formula	space group	system	method	result
Pd2AuBi	No. 51	-	r²SCAN+rVV10	formation energy per atom -0.16 eV per atom
Ag4In4(TeO4)(SeO4)7	No. 8	carriers: electrons	HSE06 with spin-orbit coupling where it matters, at 300 K	n-type DOS effective mass m_d* at the HSE06 level 0.43 m_0